{"formula": "BP(110)/orthorhombic perovskite BaTiO₃(010)", "xc": "r²SCAN+rVV10 with HSE06 band edges", "valence band offset (BP relative to BaTiO₃) [eV]": 2.72, "conduction band offset (BP relative to BaTiO₃) [eV]": 1.16}
{"formula": "SrSn0.5Ti0.5O3/KTaO3 on SrTiO3(001)", "xc": "a dielectric-dependent hybrid + spin-orbit coupling", "valence band offset (SrSn₀.₅Ti₀.₅O₃ relative to KTaO₃) [eV]": -0.121, "theoretical band gap of SrSn₀.₅Ti₀.₅O₃ [eV]": 5.31, "theoretical band gap of KTaO₃ [eV]": 3.85}
{"formula": "interface between V₃Si and GaP(001)", "xc": "r2SCAN meta-GGA", "areal energy density of the interface [J m-2]": 0.211}
{"formula": "Cr₃C₂(001) with a Hf(0001) overlayer", "xc": "r²SCAN+rVV10", "work of separation per unit area [J m-2]": 4.63, "minimum interfacial distance [Å]": 2.40, "contact potential difference [eV]": -0.134}
{"formula": "Al₀.₈₇₅In₀.₁₂₅N/GaN heterojunction grown on AlN(0001)", "xc": "HSE06 + spin-orbit coupling", "conduction band offset (GaN relative to Al0.875In0.125N) [eV]": -0.580, "theoretical band gap of Al0.875In0.125N [eV]": 4.46, "theoretical band gap of GaN [eV]": 3.32}
{"formula": "interface between Rh₂Si and InAlP₂(110)", "xc": "r²SCAN with HSE06 band edges", "remark": "this method failed a lab check: a barrier's change between two contacts on one III–V crystal; this method failed a lab check: a barrier's change between two nitrides or other such compounds on Si or Ge", "n-type Schottky barrier [eV]": 0.896, "p-type Schottky barrier [eV]": 1.34}
{"formula": "Ta₃N₅(001) with a TiO₂(101) [I4₁/amd] overlayer", "xc": "r²SCAN+rVV10", "work of separation per unit area [J m-2]": 2.16, "minimum interfacial distance [Å]": 1.91, "dipole-induced potential shift at the interface [eV]": 1.63}
{"formula": "KGdThTe₆", "sg": "Imm2", "xc": "HSE06 hybrid DFT", "theoretical Eg [eV]": 0.6}
{"formula": "RbSmO₂(0001) with a Fe(111) overlayer", "xc": "r²SCAN+rVV10", "minimum interfacial distance [Å]": 3.78, "dipole-induced potential shift at the interface [eV]": 2.24}
{"formula": "bilayer with WTeSe on top of SnS", "xc": "HSE06 with r²SCAN's spin-orbit shift", "theoretical band gap of SnS [eV]": 2.13, "theoretical band gap of WTeSe [eV]": 1.49}
{"formula": "ScNiSb(100)/monoclinic Ga₂O₃(100)", "xc": "r²SCAN+rVV10 with HSE06 band edges", "valence band offset (ScNiSb relative to Ga₂O₃) [eV]": 3.87, "conduction band offset (ScNiSb relative to Ga₂O₃) [eV]": 0.0605}
{"formula": "Cu₃VSe₄(110) with a TaNi₂(001) overlayer", "xc": "r²SCAN+rVV10", "remark": "this method failed a lab check: work of separation", "work of separation per unit area [J m-2]": 2.22}